m-HfO2(001) on a-SiO2, Hf atom (bonded to 6 O at 1.97 to 2.19 Å; 2.4 Å from the defect's centre; 1.2 Å into the monoclinic HfO2 from the interface) at an O vacancy (charge +2; 0.8 Å into the monoclinic HfO2 from the interface) in a stack | r2SCAN ΔSCF on HSE06 geometries (remark: atoms' shifts narrowly missed their lab check; one small model of the interface; the frozen core made Hf's shifts 21% too large in test molecules) | Hf 4f XPS chemical shift from the mean line inside the monoclinic HfO2 layer of the defect-free stack 0.77 eV